Computed values

In the lab, unstrained BN (hexagonal, P63/mmc) shows a band gap of 6.4 eV (approximate). HSE06@PBE predicts that hexagonal BN ((0001)-plane biaxial strain: +3%, cell clamped out of plane) has a calculated energy gap of 4.5 eV.

B3LYP gives O8Sc2TaV (space group I-4, tetragonal) ((001)-plane biaxial strain: -3%, cell clamped out of plane) a calculated energy gap of 4.3 eV.

PW91 gives AgTi2 (space group I4/mmm, tetragonal) (uniaxial strain ∥ [110]: -1.5%) a calculated energy gap of 0.0 eV.

revPBE predicts that IrSi2Ti (space group Pmn21, orthorhombic) has a calculated energy gap of 0.0 eV.